HSE03 predicts that HfZrS4 (Pc) (remark: doubtful: it includes the strain energy of another functional's geometry) has an energy of mixing from ZrS2 and HfS2 in the Pca21 structure of 0.130 meV/atom.